Computed values

DFT-PBEsol predicts that NaRbH₂O₂ (Pm) (-3% axial strain in the [001] direction) has a distance from rubidium to the furthest atom in its first coordination sphere of 3.391 Å and an average lateral strain of 0.321 %.
DFT-r2SCAN gives TiVO4 (Pmn21) (+1.5% biaxial strain in the (001) plane) a magnetization M of 0.17 μB/atom.
DFT-PBEsol predicts that InYB₂N₄ (P2/m) has an average distance from the B site to its 6 nearest neighbors of 2.576 Å.
DFT-PBEsol predicts that LiNbO3-type ZnSnO3 (R3c) has a ΔEf of -1.61 eV atom⁻¹.